Pb replacing Cu at the Σ5 [001](310) symmetrical tilt boundary of fcc Cu, 40-site bicrystal (narrowest width 3.6 Å, GBs 12 Å apart) with one Pb per 0.20 nm² of GB, stretched normal to the GB plane at 0 K with the lateral cell vectors frozen by r²SCAN (remark: not checked against measurements) => change in the ideal tensile strength from the clean boundary's -37.2 %
interstitial O at the Σ7 (321)[-111] symmetric tilt grain boundary in bcc W, 60-site bicrystal (narrowest width 5.5 Å, GBs 13 Å apart) with one O per 0.38 nm² of GB, stretched normal to the GB plane at 0 K with the lateral cell vectors frozen by PBEsol (remark: not checked against measurements; too small to tell from the scatter between runs) => change in the ideal tensile strength from the clean boundary's -7.4 %
B solute occupying an interstice in the Σ9 (114)/[1-10] symmetric tilt GB of bcc Mo, 36-site bicrystal (narrowest width 4.5 Å, GBs 14 Å apart) with one B per 0.21 nm² of GB, stretched normal to the GB plane at 0 K with the lateral cell vectors frozen by RPBE (remark: not checked against measurements) => change in the ideal tensile strength from the clean boundary's 46.6 %